## In2AlAs3 (I-4m2)
PET-MAD-S 1.6 (machine-learned potential) results
bulk modulus: 61 GPa